We ran PBEsol on a neutral palladium vacancy (VPd) (next to 12 Pd) in Pd5Si in Cmcm, no. 63 (Si-rich limit, 36-atom supercell) and found that its E_form is 0.89 eV.
When a neutral oxygen vacancy (Vac_O) (next to 1 V) in Mo2O10RuV in P4, no. 75 (supercell of 28 atoms) is calculated with r2SCAN+rVV10 (remark: doubtful), the spin polarisation in the vicinity of the Fermi level is 46.14 % and the M_tot per cell is 3.917 μB.
When a neutral tungsten vacancy (VW) (4-fold site) in B3RhW3 in Cmcm, no. 63 (supercell of 42 atoms) is calculated with HISS, the average DOS within approximately ±0.4 eV of the Fermi level is 0.297 states/eV per atom.
When selenium replacing antimony (SeSb) (site 1 of 6) in Al3As2In5Sb6 in Pm, no. 6 (1 in every 12 substituted) is calculated with r2SCAN, the lattice parameter along the a axis is 9.026 Å, the length of lattice vector b is 4.425 Å, the c is 12.41 Å, the ⟨d⟩ from the doped site to its 4 NNs is 2.748 Å and the relative change in volume per atom is -0.486 %.
When titanium replacing vanadium (Ti_V) (6-fold site) in NbV2 in P63/mmc, no. 194 (1 in every 24 substituted) is calculated with r2SCAN, the substitution energy E_sub is 0.55 eV.
We ran LDA on Ag substituting for Pt in fluorite-type PtAl2 in Fm-3m (1 in 8) and found that its average DOS within approximately ±0.4 eV of the Fermi level is 0.382 states/eV per atom.
We ran MS-PBEl on RuV8 in I4/mmm, no. 139 and found that its theoretical VBM–CBM gap is 0.00 eV.
When germanium replacing arsenic (GeAs) in AsCuGa2Se2 in I-4m2, no. 119 (1 in every 9 substituted) is calculated with PBEsol, the substitution energy E_sub is 0.78 eV.